DFT results

With r2SCAN meta-GGA, we obtain for VCrAlC (P-3m1, trigonal) a largest site-resolved magnetic moment of 1.33 μB, a magnetisation μ0M of 0.00 T, a spin polarization ratio at the Fermi energy (absolute value) of 0.00 % and an energy of the lowest non-ferromagnetic order relative to the ferromagnetic state of -73 meV per magnetic atom.
With r2SCAN meta-GGA, we obtain for a Ni4GaGe3(130) slab (Pmc21, orthorhombic) (NSP calculation) an E_vac − EF of 4.60 eV.
Calculations on Ta4N5 (I4/m, tetragonal) with r2SCAN, harmonic yield a lowest Γ-point optical phonon frequency (r2SCAN, negative if imaginary) of 107 cm⁻¹, a frequency of the top phonon branch at Γ at the r2SCAN level, ignoring LO-TO splitting of 692 cm⁻¹, a lowest wavenumber of the cell-doubling phonons calculated with r2SCAN (negative if imaginary) of 79 cm⁻¹, a largest imaginary phonon frequency (r2SCAN, given as negative, 0 if none) of 0 cm⁻¹, a max. phonon freq. (r2SCAN) of 718 cm⁻¹ and an average phonon frequency ⟨ω⟩ calculated with r2SCAN of 371 cm⁻¹.
With B3LYP, we obtain for CuAlSeS (I212121, orthorhombic) a cell volume per atom of 21.1 Å³/atom.
With r2SCAN+D4, we obtain for CdMoTeO6 (P-421m, tetragonal) a static k value of 24.2.
Calculations on Zr3Se2S2 (C2/m, monoclinic) with r2SCAN meta-GGA yield a density ρ of 5.59 g/cm3, an E_hull (compound itself excluded from the hull) of 36 meV/atom and a DOS(EF) of 0.44 per eV per atom.
Calculations on CuNpTe2 (P21/c, monoclinic) with the Hubbard-I limit (on PBEsol, with multiplets scaled as the lanthanides' are) yield a valency of the f-element ion within the Hubbard-I approximation of 3 and a valence-band-to-f charge-transfer energy in the Hubbard-I approximation of 3.3 eV.
With HSE06 hybrid DFT, we obtain for Mg3WN4 (Pmn21, orthorhombic) a maximum directional lattice thermal conductivity κ_lat at T = 300 K (BTE with HSE06 force constants) of 39.21 W/m-K.
Calculations on MnFeGa (P3m1, trigonal) (double counting: fixed, bands: r2scan, kelvin: 600) with r2SCAN+DMFT at 600 K with a fixed double counting, paramagnetic, with an assumed rate for phonons yield a DMFT-calculated specific electrical resistance at 600 K of 204 μΩ-cm and a paramagnetic DMFT Seebeck coefficient at 600 K of 0.0 uV/K.
Calculations on In3Si23 (Pm-3n, cubic) with r2SCAN meta-GGA yield a magnetic moment of 0.00 Bohr magnetons per atom.
Calculations on MgIn5S8 (F-43m) with r2SCAN meta-GGA yield an elastic shear modulus of 17 GPa and a modulus of elasticity in tension of 48 GPa.
Calculations on Ga4GeAs2Te (I-42m, tetragonal) with r2SCAN+rVV10 yield a lattice thermal conductivity along the most conductive direction at 300 K (BTE, r2SCAN) of 17.42 W/m-K.